Calculated properties

NaNCO (R3m); DFT (LDA); calculated band-gap energy: 4.3 eV